DFT results

tetragonal Fe<sub>3</sub>Te (#129) was studied in DFT (r2SCAN), where its formation energy per atom equals 0.01 eV per atom.
monoclinic Lu<sub>3</sub>BiMo<sub>2</sub>O<sub>12</sub> (#5) was studied in r²SCAN+U, where its formation energy per atom equals -2.78 eV per atom.
Within r²SCAN+rVV10, rhombohedral ZnAlAsTe (#160) is found to have a formation energy per atom of -0.52 eV per atom.
monoclinic NaAg<sub>5</sub>Si<sub>3</sub>O<sub>9</sub> (#14) was studied in DFT (r2SCAN), where its formation energy per atom equals -1.73 eV per atom.
Na2AgAl4Si2 (P4/nmm) was studied in DFT (r2SCAN), where its formation energy per atom equals -0.10 eV per atom.
CaMg5Ta2O2N6 (Imm2) was studied in DFT (r2SCAN), where its formation energy per atom equals -1.66 eV per atom.
Within DFT (r2SCAN), Sc4Hf2Tc3Al3 (P4/mmm) is found to have a formation energy per atom of -0.46 eV per atom.
Within DFT (r2SCAN), tetragonal CdAl<sub>2</sub>SiP<sub>4</sub> (#121) is found to have a formation energy per atom of -0.52 eV per atom.
Within DFT (r2SCAN), cubic Ta<sub>4</sub>V<sub>2</sub>C (#227) is found to have a formation energy per atom of -0.30 eV per atom.
Within r²SCAN+U, monoclinic Nd<sub>2</sub>Cr<sub>3</sub>O<sub>12</sub> (#15) is found to have a formation energy per atom of -2.37 eV per atom.
tetragonal La<sub>2</sub>Zn<sub>3</sub>Al<sub>5</sub> (#99) was studied in DFT-PBEsol, where its formation energy per atom equals -0.44 eV per atom.
Within DFT (r2SCAN), tetragonal CsPd<sub>2</sub>P<sub>2</sub> (#139) is found to have a formation energy per atom of -0.53 eV per atom.
hexagonal Zr<sub>3</sub>AlC<sub>3</sub> (#194) was studied in DFT (r2SCAN), where its formation energy per atom equals -0.76 eV per atom.
Within DFT (r2SCAN), cubic Mn<sub>17</sub>Fe<sub>12</sub> (#217) is found to have a formation energy per atom of 0.11 eV per atom.
Within DFT-PBEsol, Ta4GeSi7 (C2) is found to have a formation energy per atom of -0.50 eV per atom.
Within r²SCAN+rVV10, triclinic NaLiV<sub>2</sub>Mo<sub>2</sub>O<sub>12</sub> (#2) is found to have a formation energy per atom of -2.36 eV per atom.
Within DFT (r2SCAN), cubic Ta<sub>4</sub>Co<sub>4</sub>AlGe<sub>3</sub> (#215) is found to have a formation energy per atom of -0.38 eV per atom.
2H-LiNbSe<sub>2</sub> (#194) was studied in r²SCAN+rVV10, where its formation energy per atom equals -1.25 eV per atom.
SrSc2Se4 (Pnma) was studied in r²SCAN+rVV10, where its formation energy per atom equals -2.12 eV per atom.
tetragonal Li<sub>3</sub>CaHf<sub>8</sub>Zr<sub>4</sub>N<sub>16</sub> (#139) was studied in DFT (r2SCAN), where its formation energy per atom equals -1.78 eV per atom.
orthorhombic CrFeAl<sub>4</sub> (#65) was studied in revTPSS, where its formation energy per atom equals -0.16 eV per atom.
monoclinic MoGeAs (#12) was studied in hybrid DFT (HSE06), where its formation energy per atom equals -0.23 eV per atom.
tetragonal Mg<sub>2</sub>ZnN<sub>2</sub> (#139) was studied in r²SCANh, where its formation energy per atom equals -0.60 eV per atom.
orthorhombic NbAsO<sub>4</sub> (#33) was studied in DFT (r2SCAN), where its formation energy per atom equals -2.19 eV per atom.
Within DFT (r2SCAN), monoclinic LiAl<sub>2</sub>NbN<sub>4</sub> (#4) is found to have a formation energy per atom of -1.33 eV per atom.
hexagonal YHg<sub>2</sub> (#189) was studied in DFT-PBEsol, where its formation energy per atom equals -0.56 eV per atom.
tetragonal BePt<sub>4</sub>S<sub>5</sub> (#119) was studied in DFT (r2SCAN), where its formation energy per atom equals -0.68 eV per atom.
Ba3Pt4As4 (Immm) was studied in DFT (r2SCAN), where its formation energy per atom equals -1.00 eV per atom.
GdOBr (P4/nmm) was studied in r²SCAN+rVV10, where its formation energy per atom equals -3.22 eV per atom.
Within DFT-PBEsol, rhombohedral Ni<sub>4</sub>Be<sub>3</sub>Si<sub>2</sub> (#166) is found to have a formation energy per atom of -0.51 eV per atom.
Within DFT (r2SCAN), triclinic Lu<sub>4</sub>Sc<sub>9</sub>Si<sub>2</sub>S<sub>11</sub> (#2) is found to have a formation energy per atom of -1.93 eV per atom.
tetragonal MgBeSe<sub>2</sub> (#122) was studied in DFT (r2SCAN), where its formation energy per atom equals -1.16 eV per atom.